Computed values

* one Cl atom on free-standing single-layer 1H-WS₂ with an opposite-face S divacancy of minimal separation, at the top of the permeation barrier: r2SCAN+rVV10 (remark: bonds of the sheet break open; within the noise) harmonic wavenumber of the guest with the sheet held still (3rd highest mode) 24 cm-1
* Si2N2O (Cmc21), P on Si's site next to P on Si's site, charge +1, spin 1/2, about C1 symmetry, nucleus: P with 1 O at 1.50 Å and 3 N at 1.66 Å, part of the defect, 3.44 Å from the atom with the most spin: DFT-HSE06 (remark: this charge is never the stable one; the isotropic part lacks core polarization) principal ³¹P hyperfine value (smallest in size) 37.6 MHz, principal ³¹P hyperfine value (middle in size) 38.5 MHz, principal ³¹P hyperfine value (largest in size) 66.9 MHz
* α-alumina, (Ca_Al–Ga_Al) defect complex, charge 0, spin 1/2, about C1 symmetry, nucleus: O with 3 Al at 1.87 to 2.00 Å, with the most spin: r2SCAN on HSE06 geometries quadrupole coupling eQVzz/h of ¹⁷O -7.88 MHz, net spin on the atom (in its Voronoi cell) 0.491 electrons
* Si vacancy near the interface in a HfO₂/SiO₂/Si(001) stack, on the Si side, 3.0 Å from interface 1 (SiO₂ on the top (001) face of Si), site with 4 Si nearest neighbors: DFT-r2SCAN (remark: one site in one model; a nearby site is lower; a lower state of another sort isn't counted; the same calculation in HSE06 missed its lab check) transition level above valence band of Si (0/-1) 0.35 eV
* amorphous In-Ga oxide (In:Ga = 1:5), metal with a share of the trapped electrons at an O vacancy (charge 0): HSE06 on r2SCAN geometries (remark: such values missed their lab check, which had only other elements; a learned potential made the glass; some sites include a lasting rearrangement of the glass) size of the quadrupole coupling C_Q of ¹¹⁵In (mean over 11 sites where that is In) 312 MHz, size of the quadrupole coupling C_Q of ¹¹⁵In (lowest of 11 sites where that is In) 201 MHz, size of the quadrupole coupling C_Q of ¹¹⁵In (highest of 11 sites where that is In) 419 MHz, scatter (1σ) of the size of the quadrupole coupling C_Q of ¹¹⁵In (over 11 sites where that is In) 70 MHz, size of the quadrupole coupling C_Q of ¹¹⁵In (mean over the 7 sites where it's bonded to 4 O) 312 MHz, size of the quadrupole coupling C_Q of ¹¹⁵In (mean over the 3 sites where it's bonded to 5 O) 308 MHz
* MgO (Fm-3m), F on O's site next to Ti on Mg's site, charge 0, spin 3/2, about Cs symmetry, nucleus: O with 5 Mg at 2.05 to 2.11 Å and 1 Ti at 2.23 Å, 2.23 Å from the atom with the most spin: r2SCAN on HSE06 geometries quadrupole coupling eQVzz/h of ¹⁷O -0.28 MHz, net spin on the atom (in its Voronoi cell) 0.043 electrons
* orthorhombic zirconium disilicide (Cmcm), Mg_Si, most stable of the symmetry-inequivalent sites, chemical-potential limits from the pure elements or the onset of spontaneous vacancies, other compounds neglected: RPBE on r2SCAN geometries (remark: not checked against measurements) solution energy (Zr-rich, Mg from bulk Mg) -0.22 eV, solution energy (Si-rich, Mg from bulk Mg) 0.61 eV
* gas-phase ligand exchange PtH2(CH3)Cp + SiH4 → PtH3Cp + SiH3CH3: r2SCAN-D4//ωB97X-D3(BJ) (remark: not checked against measurements; part of the path wasn't followed, so the barrier may be higher; a far lower saddle may exist) activation enthalpy at 298 K (from separated reactants, singlet path) 155.2 kJ/mol
* surface reaction SiBr₂N(CH₃)₂(a) → N(CH₃)₂(a) + SiBr₂(a) on (Sc,Si)-terminated ScSi(010) in the c < a < b axis convention: rev-vdW-DF2 (remark: not checked against measurements) reaction energy (each species adsorbed separately) -0.62 eV
* deposition of Mo₅Si₃(s) from 5 Mo(CO)₆(g), 3 SiCl₄(g) and 6 H₂(g) with release of 30 CO(g) and 12 HCl(g): rev-vdW-DF2 (remark: this method missed its lab check, putting depositions too far uphill) electronic reaction energy 31.20 eV, reaction free energy with each gas at 1 bar (200 °C) 10.06 eV, reaction free energy with each gas at 1 bar (300 °C) 5.99 eV, reaction free energy with each gas at 1 bar (400 °C) 1.99 eV
* a single W adatom on bare TiC(100): r2SCAN+rVV10 distance to the nearest C atom (at the easiest hop's saddle) 1.79 Å, height above the clean surface's outermost atom (at the easiest hop's saddle) 1.70 Å, Bader charge (at the easiest hop's saddle) 0.22 e, magnitude of its Hirshfeld spin moment (at the easiest hop's saddle) 0.00 μB
* reaction Al(CH3)(Cp)* → Al(CH3)* + (Cp)* on Al-terminated D023-ZrAl3(110): RPBE//rev-vdW-DF2 (remark: this method puts whole depositions too far uphill) reaction energy (each species adsorbed separately) -0.41 eV
* beta-gallium oxide, (C_O–C_O) defect complex, charge +1, spin 1/2, on the O site with 3 Ga at a mean 1.91 Å and the O site with 3 Ga at a mean 1.91 Å, about Ci symmetry, nucleus: O with 4 Ga at 1.90 to 2.11 Å, 3.18 Å from the atom with the most spin, mean of 2 alike: DFT-HSE06 net p spin on the atom (in its PAW sphere) 0.011 electrons
* homogeneous gas-phase protolytic reaction between AlH(CH₃)F and HF producing AlHF₂ and CH₄: transition-state theory with Eckart tunneling on CCSD(T)//ωB97X-D3(BJ) (remark: the same calculation in ωB97M-V missed its lab check on rates; overstated, as the saddle lies below the reactants) log10 of the rate constant in cm³ molecule⁻¹ s⁻¹ (100 °C, high-pressure limit) -11.0, log10 of the rate constant in cm³ molecule⁻¹ s⁻¹ (200 °C, high-pressure limit) -11.4, log10 of the rate constant in cm³ molecule⁻¹ s⁻¹ (300 °C, high-pressure limit) -11.6, log10 of the rate constant in cm³ molecule⁻¹ s⁻¹ (400 °C, high-pressure limit) -11.8
* cubic InAl₃P₄ (P-43m), vanadium-on-In substitution, alloy with an ordered atomic arrangement: r2SCAN with HSE06 band edges (remark: this method missed its lab check) highest stable charge 1 e, lowest stable charge -1 e
* tetragonal (P42/nmc) HfO2 with Si on 3.12% of the cation sites and Ce on 3.12% of the cation sites, stress-free, one quasi-random Hf30SiCeO64 cell: DFT-HSE06 (remark: the same calculation in r2SCAN+rVV10 missed its lab check; the tetragonal cell is distorted, and is tetragonal only on average) mean static permittivity (at fixed strain) 26.0, lowest principal static permittivity (at fixed strain) 18.6, middle principal static permittivity (at fixed strain) 27.6, highest principal static permittivity (at fixed strain) 31.9
* Si₀.₅Ge₀.₅(100), dimers OH-terminated on Si and H-terminated on Ge, alternating sides along the row, band of the symmetric N-C stretch of CH3 bonded to N (3 modes per cell) at the reacting site after the step O-H* + Hf(NMe2)4 → O-Hf(NMe2)3* + HNMe2, 1.2 nm² surface cell: r2SCAN+rVV10 (remark: one random arrangement of the alloy; the product may have lower forms) harmonic wavenumber of the band's lowest mode 958 cm-1, harmonic wavenumber of the band's highest mode 963 cm-1
* Ga-Zn-O in the amorphous phase (Ga:Zn at. ratio 1:2), Zn atom (bonded to 4 O; 3.65 Å from the defect) at interstitial H (charge -1; as a hydroxyl; nearest metals Zn at 2.4 Å, Zn at 2.4 Å, Zn at 2.7 Å, Zn at 2.9 Å and Ga at 3.3 Å): LAK on r2SCAN geometries (remark: such values missed their lab check; a learned potential made the glass; metals trap two of the electrons, and in HSE06 such forms are almost never as stable as charge +1; includes a lasting rearrangement of the glass) quadrupole coupling C_Q of ⁶⁷Zn -8.7 MHz
* gas-phase ion-pair formation e⁻ + Se(NH2)(OtBu) → Se(OtBu)⁺ + NH2⁻ + e⁻: r2SCAN-D4//ωB97X-D3(BJ) (remark: not checked against measurements) thermochemical threshold energy at 0 K 9.93 eV
* hydroxylated monoclinic ZrO₂ (-111) facet with 4.5 μ-OH groups per nm², surface Zr atom (bonded to 7 O and H; 1.7 Å below the adsorbate-free surface's top heavy atom) beside intact adsorbed trisilylamine, adsorption density 0.75 nm⁻²: r2SCAN on r2SCAN+rVV10 geometries Bader charge of Zr (ground state) 2.62 e, Bader charge of Zr (with the core hole, counting its charge) 2.64 e
* F adatom on V(110): DFT-PBEsol distance to the nearest V atom (at the easiest hop's saddle) 1.96 Å, height above the clean surface's outermost atom (at the easiest hop's saddle) 1.44 Å, Bader charge (at the easiest hop's saddle) -0.74 e, magnitude of its Hirshfeld spin moment (at the easiest hop's saddle) 0.00 μB
* hydroxylated monoclinic HfO₂ (001) facet with 7.6 μ-OH groups per nm², surface Hf atom (bonded to 6 O, and to O of the adsorbate; 1.1 Å below the adsorbate-free surface's top heavy atom) beside intact adsorbed acetylacetone (enol), adsorption density 0.95 nm⁻²: r2SCAN on r2SCAN+rVV10 geometries (remark: at best metastable, as a reacted form is lower) Bader charge of Hf (ground state) 2.65 e, Bader charge of Hf (with the core hole, counting its charge) 2.80 e
* 3-atom Rh nanocluster on the Ge(100)-(2×1) surface whose dimer atoms are each terminated by one H, lowest-energy structure found, surface reactions included: r2SCAN+rVV10 (remark: this method missed its lab check; an atom lies within the surface; includes the cost of raising sunken adatoms to the surface; it reacts with the surface, and a lower structure may well be missing) binding energy per atom against isolated adatoms (positive if bound) 1.03 eV
* bcc-W Σ17(530)[001] STGB (solute: O), areal solute density 1.14 atoms/nm²: DFT-PBEsol (remark: the same calculation in r2SCAN missed its lab check) segregation energy from its most stable site in bulk W (negative if bound) (most stable site) -2.82 eV